Calculated properties

Q: What does PBEsol ΔSCF on r2SCAN+rVV10 geometries give for a surface Si atom (bonded to 3 Si, and to As of the adsorbate; 0.2 Å below the adsorbate-free surface's top heavy atom) beside reacted AsH3 (split into AsH2 (on Si) and H (on Si)) on bare Si(100) in the p(2×2) buckled-dimer reconstruction (adsorbate coverage of 0.85 per nm²) (remark: its lab check passed, but had no case like this; other products may be lower)?
A: The core-level Si 2p3/2 binding energy (from the vacuum level of the adsorbate-free surface, calibrated to one measured line) is 104.32 eV and the core-level Si 2p3/2 binding-energy shift (relative to the substrate's own line) is -0.02 eV.

Task: estimate the PBEsol ΔSCF on r2SCAN+rVV10 geometries result for a Si atom (in a molecule with no bond to the surface; bonded to 3 O and C) of intact adsorbed Si(nPr)(OMe)3 on non-crystalline SiO₂ carrying 4.1 Si-CH₃ terminations per nm² of surface (adsorbate coverage of 0.69 per nm²) (remark: its lab check passed, but had no case like this; one small patch, and a learned potential made the glass).
Answer: core-level Si 2p3/2 binding energy (from the vacuum level of the adsorbate-free surface, calibrated to one measured line) 106.30 eV and core-level Si 2p3/2 binding-energy shift (relative to the substrate's own line) -1.53 eV